formula & system & functional & remark & result \\
\hline
OH-terminated α-cristobalite SiO$_2$(101) with 4.9 OH nm⁻² as single silanols & reaction O-W(NtBu)2(NMe2)* + H2O + H2O → O-W(NtBu)2(OH)* + HNMe2 + H2O (co-reactant's ligand exchange; following O-H* + W(NtBu)2(NMe2)2 → O-W(NtBu)2(NMe2)* + HNMe2; the grafted W is bonded to one O of the surface), simulation box cross-sectional area: 1.63 nm2 & rev-vdW-DF2//r2SCAN+rVV10 & r2SCAN+rVV10 missed its lab check on barriers & energy barrier relative to the adsorbed reactants 0.29 eV; TS energy relative to isolated reactants -0.26 eV; activation barrier for the reverse reaction, starting from the adsorbed products 1.00 eV; overall kinetic barrier (largest E$_{later}$ − E$_{earlier}$ over all pairs of states, counting desorption) 1.41 eV \\
pristine ($\bar{1}$11) facet of m-HfO$_2$ & F atom (bonded to B, and to Hf of the surface; one of 2 alike) of intact adsorbed BF3, at a coverage of 0.76/nm² & r2SCAN ΔSCF on r2SCAN+rVV10 geometries & not checked against measurements & F 1s BE shift (reference: F attached to B in BF$_3$ vapor) -3.40 eV; F 1s binding-energy shift excluding final-state relaxation, relative to F bound to B in gaseous BF$_3$ -1.06 eV; final-state effect on the F 1s core-electron binding energy shift from F bonded to B in gaseous BF$_3$ -2.34 eV \\